DFT results

1. monoclinic Ba4CaCu2Cr4F28 (C2): r2SCAN+U computed band gap 0.31 eV